Computed values

Task: estimate the DFT (r2SCAN) result for Br substituting for Te (4-fold site) in ZrTiTe3 [P-1] (1 in 18).
Answer: lattice parameter a 3.923 Å, b-axis length 7.159 Å, lattice parameter c 9.940 Å, ⟨d⟩ from the doped site to its 4 NNs 2.824 Å and volume change per atom -1.095 %

Q: What does DFT-PBEsol give for Cl₂F₄Rb₃Rh [#12] (remark: doubtful)?
A: The electron effective mass is 3.46 m_e.

Task: estimate the DFT (LDA) result for Ge₃Sc₈Se₄Sn [#166].
Answer: N(E) within ~0.4 eV of EF 0.317 states/eV per atom

Task: estimate the hybrid DFT (HSE06) result for the (100) surface of Al₂PdZr₂ [#127] (19.4 Å thin film).
Answer: N(E) within ~0.2 eV of EF 0.287 states/eV per atom

Q: What does hybrid DFT (HSE06) give for Co substituting for Ni in PtNiCu2 [I4/mmm] (1 in 8) (remark: doubtful)?
A: The spin polarization P close to the Fermi level is -17.07 % and the cell spin magnetic moment is 9.88 Bohr magnetons.

Task: estimate the GW (G0W0 from r²SCAN) result for arsenic on the sulfur site in SSeSi [#12] (As doping level: 25%).
Answer: computed largest energy gap near the Fermi level 1.999 eV and computed electronic gap between occupied and empty levels 1.999 eV

Q: What does hybrid DFT (HSE06) give for CdO₇Zn₆ [#5]?
A: The computed largest energy gap near the Fermi level is 2.096 eV and the computed electronic gap between occupied and empty levels is 2.096 eV.

Q: What does DFT (r2SCAN) give for YIn3N4 [Pm-3m]?
A: The N(E) within ~0.4 eV of EF is 0.149 states/eV per atom.

Q: What does vdW-DF-cx give for TaIr [Pmma] (remark: doubtful: it includes the strain energy of another functional's geometry)?
A: The formation enthalpy is -0.60 eV/atom.

Task: estimate the DFT-PBEsol result for a neutral Hf vacancy in HfTa5C6 [P-3m1] (48-atom cell).
Answer: N(E) within ~0.4 eV of EF 0.290 states/eV per atom

Task: estimate the hybrid DFT (HSE06) result for a neutral La interstitial in La2Ag4ZnAl3 [C222] (30-atom cell).
Answer: N(E) within ~0.4 eV of EF 0.452 states/eV per atom

Task: estimate the MACE-MPA-0 (machine-learned potential) result for a neutral selenium monovacancy in Be₂SeTe [#115] (32-atom supercell, referenced to the pure elements).
Answer: formation energy E_f 4.07 eV

Q: What does r²SCAN+rVV10 give for MgZrCo4 [F-43m]?
A: The N(E) within ~0.4 eV of EF is 0.906 states/eV per atom, the spin polarization P close to the Fermi level is -48.41 % and the largest on-site spin moment is 1.649 Bohr magnetons.

Task: estimate the hybrid DFT (HSE06) result for the (100) surface of Ga₂LaPdZn [#119] (8.7 Å thin film) (remark: doubtful: it includes the strain energy of another functional's geometry).
Answer: surface energy γ 1.16 J/m²

Task: estimate the r²SCAN+rVV10 result for lead on the tantalum site in L12 Rh₃Ta (1/8 substitution).
Answer: N(E) within ~0.4 eV of EF 0.597 states/eV per atom

Q: What does DFT-PBEsol give for a (100) surface slab of Ag₂InMg₂ (~8 Å thick, indexed on the ordered crystal's axes, outermost Ag replaced by Au)?
A: The work function Φ is 4.00 eV.